{"compound": "bare (0001) face of ruthenium", "system": "bis(ethylcyclopentadienyl)ruthenium adsorbed on a full inhibitor layer of methanesulfonic acid (bound by MeSO3H → CH3SO3* + ½ H2; 5.7 per nm²), less one molecule per cell,, surface cell area 1.57 nm²", "method": "transition-state theory on optB88-vdW//r2SCAN+rVV10", "remark": "not checked against measurements; with estimated vibrations", "E_a(molecular desorption, 250 °C) in the Arrhenius rate law [eV]": 0.90, "lg(k_des/s⁻¹), molecular desorption, T = 150 °C": 7.5, "lg(k_des/s⁻¹), molecular desorption, T = 250 °C": 9.6, "lg(k_des/s⁻¹), molecular desorption, T = 350 °C": 11.0}
{"compound": "Co(iPr-amd) adsorbed on Co(0001)", "system": "iPr-amd: N,N'-diisopropylacetamidinate", "method": "RPBE//rev-vdW-DF2", "remark": "the same calculation in rev-vdW-DF2 missed its lab check", "energy of formation from Co(s), CH4(g), NH3(g) and H2(g) [eV]": 9.87}
{"compound": "Ge_Sn in free-standing monolayer SnO", "method": "dielectric-dependent range-separated hybrid r2SCAN", "remark": "one charge is never the lowest in HSE06 (negative U); an unsure charge correction; such values missed their lab check", "(+2/+1) double donor level above the valence band [eV]": 1.49, "(+2/+1) double donor level below the conduction band [eV]": 4.13, "ε(+2/+1) − E_vac [eV]": -5.57}
{"compound": "Ta(110) with 4.9 Cl/nm² on the terrace", "system": "etch step *TaCl4 + *Cl → TaCl5(g) (the Ta is an adatom, and takes Cl from the terrace), 1.23 nm² supercell", "method": "rev-vdW-DF2//r2SCAN+rVV10", "remark": "not checked against measurements", "ΔE_rxn including desorption of the products [eV]": 4.62}
{"compound": "formation of HBr* and Al* from AlBr* and H* on Mo(321)", "method": "r2SCAN+rVV10//rev-vdW-DF2", "remark": "this method puts whole depositions too far uphill", "ΔE of reaction with adsorbates at infinite separation [eV]": 2.54}
{"compound": "bare (111) face of copper", "system": "tricarbonyl(trimethylenemethane)ruthenium adsorbed on a full inhibitor layer of ethanethiol (bound by EtSH → C2H5S* + ½ H2; 6.1 per nm²), less one molecule per cell,, surface cell area 1.48 nm²", "method": "r2SCAN+rVV10", "nearest molecule-to-inhibitor H-H distance [Å]": 2.23, "precursor Ru height above the top non-hydrogen atom of the undisturbed layer [Å]": 2.2, "Bader charge of the adsorbate [e]": -0.02}
{"compound": "monoclinic HfO2", "space_group": "P21/c", "system": "S on O's site next to interstitial H, charge -1, on the O site with 3 Hf at 2.04 to 2.14 Å, atom: O with 3 Hf at 2.01 to 2.32 Å, 2.7 Å from the defect", "method": "r2SCAN ΔSCF", "remark": "such values missed their lab check", "O 1s binding energy shift with respect to the corresponding site in the pristine bulk [eV]": -0.63, "ΔE_B(O 1s) relative to the perfect-crystal O site average [eV]": -0.87, "initial-state contribution to the O 1s core-level shift relative to the same site in the perfect crystal [eV]": -0.46, "ΔE_B(O 1s) due to final-state effects (vs. the same site in the pristine host) [eV]": -0.17}
{"compound": "Cl replacing O in the W(110) / a-SiO2 / W(110) stack with 1.8 O atoms per nm² in excess", "system": "2.2 Å from the outermost electrode layer at interface 1, site with 1 Si + 2 W nearest neighbours, areal density 8.8×10¹³ cm⁻²", "method": "HSE06", "remark": "one site in one model; the defect moves or rebonds away from this site; only its sign was checked against measurements", "electron barrier shift (positive for an increase in effective work function) [eV]": 0.16}
{"compound": "an isolated pair of neutral Si and Pt atoms", "system": "lowest electronic state found, relative to the separate atoms", "method": "scalar-relativistic LDA", "remark": "not checked against measurements", "two-body interaction energy at 0.6 Å separation [eV]": 858.0, "two-body interaction energy at 0.7 Å separation [eV]": 505.9, "two-body interaction energy at 0.8 Å separation [eV]": 309.0}
{"compound": "SiH2N(CH3)2* → N(CH3)2* + SiH2* on Si-terminated CoSi2(111)", "method": "harmonic transition-state theory on r2SCAN+rVV10//rev-vdW-DF2", "remark": "the same calculation in rev-vdW-DF2 missed its lab check on barriers", "log₁₀ of the forward rate constant k_f (s⁻¹) at 200 °C": 5.4, "log₁₀ of the forward rate constant k_f (s⁻¹) at 300 °C": 6.8, "log₁₀ of the forward rate constant k_f (s⁻¹) at 400 °C": 7.8, "log₁₀(k_−1/s⁻¹), reverse step, per site with θ = 1 for each reacting adsorbate, T = 300 °C": 8.2}
{"compound": "the reaction COH* → OH* + C* on Si-terminated C54-TiSi2(111)", "method": "harmonic transition-state theory on rev-vdW-DF2", "remark": "this method missed its lab check on barriers; the surface itself rearranges", "log₁₀(k_−1/s⁻¹), reverse step, per site with θ = 1 for each reacting adsorbate, T = 300 °C": -3.0}
{"compound": "amorphous 10:1:1 indium-gallium-zinc oxide", "system": "O atom (bonded to 3 In and 1 Zn at 2.10 to 2.20 Å), quenched structure 1, no defects", "method": "HSE06 on r2SCAN geometries", "remark": "such values missed their lab check; a learned potential made the glass", "oxygen-17 quadrupolar coupling C_Q [MHz]": -2.07}
{"compound": "polar orthorhombic (Pca21) HfO2 with La on 6.25% of the cation sites and F on 3.12% of the anion sites", "system": "stress-free, one quasi-random Hf30La2O62F2 cell, uniform polarization reversal through the tetragonal structure", "method": "r2SCAN+rVV10", "remark": "the tetragonal structure is distorted", "average relative displacement of anions and cations on polarization reversal [Å]": 0.547, "Z* of an anion averaged over its travel [e]": -1.87}
{"compound": "rhombohedral ZnInGaO4", "space_group": "R3m, rhombohedral", "system": "fluorine interstitial defect (F_{i}), ordered structure, -1 charge state, defect concentration 1×10²⁰ cm⁻³, 300 K, RTA, electron-phonon scattering neglected", "method": "PBEsol (partly with r2SCAN force constants) + T-matrix and Boltzmann transport", "remark": "the same calculation in r2SCAN missed its lab check on dopants that give free carriers; the defect's scattering is probably a little low; the real, disordered material conducts heat much less well", "vibrational frequency below which modes carry 50% of the phonon heat flux [THz]": 1.4, "phonon MFP at 50% thermal conductivity accumulation [nm]": 230}
{"compound": "Al3Zr", "space_group": "I4/mmm", "system": "randomly placed Al atoms on Zr sites, D023 structure, 12.0 per 100 lattice sites, or 48% of the Zr sites, atoms at rest, averaged over directions", "method": "PBEsol + Kubo-Greenwood", "remark": "not checked against measurements", "electrical resistivity in the T → 0 limit [uOhm cm]": 75.9, "residual electrical resistivity normalized by defect concentration [μΩ cm per % of sites]": 6.3}
{"compound": "gas-phase reaction Al(N(CH3)2)I2 → AlHI2 + CH3NCH2", "method": "r2SCAN+rVV10//PBE0-D3(BJ)", "remark": "the same calculation in ωB97M-V missed its lab check on main-group barriers; the saddle lies below the separated products", "activation enthalpy ΔH‡ at 298 K, one step [kJ/mol]": 147.8}